Computed values

Formula  Functional  Interfacial work of separation [J m⁻²]  Closest atomic contact across the interface [angstrom]  Interfacial dipole [eV]
cubic CsPbF$_{3}$(110) on a cubic Si(110) substrate  r2SCAN+rVV10  1.02  1.67  -1.53